Simulation summary

| formula | system | functional | remark | transition level above valence band of In0.5Ga0.5As (+1/-1) [eV] | transition level below conduction band of In0.5Ga0.5As (+1/-1) [eV] | transition level above valence band of amorphous Al2O3 (+1/-1) [eV] | transition level below conduction band of amorphous Al2O3 (+1/-1) [eV] |
|---|---|---|---|---|---|---|---|
| interstitial H near the interface of Al2O3 on As-terminated In0.5Ga0.5As(001) | defect 1.3 Å deep in In0.5Ga0.5As from its bottom As-terminated (001) face (interface 2, with Al2O3), +1 state bonded to 1 As, -1 state to 1 As | HSE06 hybrid DFT | one site in one model; one charge is only metastable; not converged with the cell's size; this method missed its lab check | 0.68 | -0.16 | 4.26 | 1.17 |